DFT results

r2SCAN run on monoclinic ZnGaInO4 (P2/m), Al_Ga-Al_Zn associate, Ga and Zn ordered in rows, charge +1, atom: O with 2 Al at 1.80 to 1.83 Å and 1 Zn at 2.03 Å, 1.8 Å from the defect finished: Bader charge of O (ground state) = -1.57 e, change in the Bader charge of O (from the perfect crystal) = -0.27 e
transition-state theory on optB88-vdW//r²SCAN+rVV10 run on amorphous SiO2 with 4.1×10¹⁴ OH/cm², Mo(CO)6 adsorbed on a full inhibitor layer of butyltrihydroxysilane (bound by Si(nBu)(OH)3 + H* → SiC4H11O2* + H2O; 2.8 per nm²), less one molecule per cell,, 1.45 nm² periodic slab, gas held at 10 Pa (remark: not checked against measurements; one patch of a glass that a learned potential made; the slab has a lower form; with estimated vibrations) finished: log10 of the equilibrium fractional coverage by the intact molecule, ignoring reactions (250 °C) = -3.3